* beta-Si3N4, complex formed by a Hf atom occupying a Si lattice site and O in an interstitial position (Hf_Si–O_i), net charge 0 e: DFT (r2SCAN) (remark: such values missed their lab check) initial-state N 1s core-level binding energy shift relative to the pristine crystal for an atom 3.2 Å from the defect center 0.23 eV, N 1s core-electron binding energy shift ΔCEBE referenced to defect-free bulk (initial-state model, mean of 2 atoms at a distance of 3.5 Å from the defect centre) -0.02 eV, initial-state N 1s core-level binding energy shift relative to the pristine crystal for an atom 3.7 Å from the defect center 0.54 eV, initial-state Si 2p core-level binding energy shift relative to the pristine crystal for an atom 3.7 Å from the defect center 0.15 eV, initial-state Si 2p core-level binding energy shift relative to the pristine crystal for an atom 3.8 Å from the defect center -0.25 eV, initial-state Si 2p core-level binding energy shift relative to the pristine crystal for an atom 4.0 Å from the defect center -0.05 eV